Simulation summary

Formula & Space group & Case & Functional & Remark & Result \\
\hline
K2Pd3Te4 & Fmmm & (001) face, t_film = 13.5 Å & DFT (LDA) & doubtful: it includes the strain energy of another functional's geometry & γ_surf 0.12 J/m² \\
TiMo11 & Cmmm & (010) surface, 6.6 Å film & DFT (PBEsol) & - & work function Φ 4.84 eV \\
Be3ZnO4 & I-42m & (100) face, t_film = 4.0 Å & HISS & doubtful: the cells may differ in a second way, such as a distortion that only some of them made, so their differences needn't come from the stated change & electron affinity (EA) 5.08 eV \\
Cs2PbCl6 & P-3m1 & (10-10) surface, 18.9 Å film & hybrid DFT (HSE06) & - & average nearest-neighbor distance ⟨d_NN⟩ 2.774 Å; slab thickness between the outermost nuclei 17.02 Å; shortest interatomic distance 2.504 Å \\
ordered Hf0.5Ti1.5Mn & P4/mmm & - & DFT (PBEsol) & - & bulk modulus B_0 151 GPa \\
CrP2 & - & (100)-cut slab, approximately 7 Å thick, with W on the outermost Cr sites & DFT (LDA) & - & work function Φ 4.80 eV \\
ScIrPtZn & F-43m & - & DFT (r2SCAN) & - & lattice constant a 6.265 Å; D_calc 13.44 g/cm^3; average nearest-neighbor distance ⟨d_NN⟩ 2.713 Å; average distance from Ir to its 8 nearest neighbors 2.713 Å \\
rhombohedral CaUO4 & - & - & HISS+SOC & doubtful & electron effective mass 4.23 m_e \\
H3SBr & R3m & - & PET-MAD-S 1.6+D3(BJ) (machine-learned potential) & doubtful: it relaxed to a cell whose proportions differ from the given one's by over 8% & VRH shear modulus G 8.42 GPa; VRH-averaged elastic modulus E 21.44 GPa; c11 36.57 GPa; c12 11.54 GPa; c13 12.73 GPa; c33 13.82 GPa \\
Zr6CO2 & P-31m & - & DFT (LDA) & doubtful: it includes the strain energy of another functional's geometry & ΔH_f -1.58 eV per atom \\
LaIrAl6 & P4/mmm & zinc substituting for aluminum (Zn_{Al}) (9-fold site), substituted fraction x = 1/24 & hybrid DFT (HSE06) & - & DOS near E_F (about ±0.4 eV) 0.267 states/eV per atom \\
NiBi & Cmcm & (100) face, t_film = 3.7 Å & HSE03+SOC & doubtful & DOS near E_F (about ±0.2 eV) 0.417 states/eV per atom \\